[r2SCAN] CoPdTi₄ in #10: volume = 15.1 Å³ per atom
[LDA] KNi₂P₂Sb₂ (100) surface in #71, 6.3 Å thin film: WF = 4.09 eV
[MS1] B₂Mg, (101̄1)-oriented slab, approximately 11 Å thick, with Sc on the outermost Mg sites: WF = 3.60 eV
[r2SCAN] AgPS₄Zn (100) surface in #82, 8.5 Å thin film: electron affinity (EA) = 3.52 eV
[HSE12s] full-Heusler AuBiSr₂ (110) surface, 11.1 Å thin film: computed smallest direct gap = 0.761 eV
[BEEF-vdW] CoCuSn6 in R-3, (10-10) surface, 3.5 Å film: WF = 4.49 eV
[HSE06] CaPd₁₂ in #191: DOS within ~0.4 eV of EF = 0.873 states/eV per atom, Hill-averaged shear modulus GH = 31.24 GPa, E_VRH = 87.16 GPa, elastic modulus C11 = 189.6 GPa, elastic modulus C12 = 113.3 GPa, elastic modulus C13 = 121.0 GPa
[PBEsol] Ba3SrMg8 in P3m1, neutral Sr-on-Ba antisite (next to 3 Ba, 12 Mg and 1 Sr), 36-atom cell: DOS within ~0.4 eV of EF = 0.811 states/eV per atom
[r2SCAN+SOC] La4BiTe7 in P-4m2, neutral Bi-on-Te antisite (site 4 of 5), 24-atom cell, from the pure elements (remark: doubtful: it includes the strain energy of another functional's geometry): defect formation enthalpy ΔHf = 1.92 eV
[HSE06] S₂Sc₂Se in #71: formation energy from the elements = -2.09 eV/atom
[PBEsol] CoFe, (110)-oriented slab, approximately 8 Å thick, with Pt on the outermost Fe sites: average nearest-neighbor distance = 2.413 Å, thickness d from the bottommost to the topmost atom = 6.125 Å, shortest interatomic distance between a substituted site and the remainder of the film = 2.423 Å
[PBEsol] CN₅Ta₂W₄ in #156: K0 = 391 GPa